Calculated properties

When ThMgAsN in P4/nmm is calculated with HSE, the calculated min. direct gap is 1.76 eV.
We ran HSE on LuAlO₃ in Pnma and found that its calculated min. direct gap is 7.84 eV.
When PbHg₂I₆ in P1 is calculated with HSE, the calculated min. direct gap is 2.53 eV.
We ran HSE on Rb₂SnI₆ in Fm3̄m and found that its calculated min. direct gap is 0.69 eV.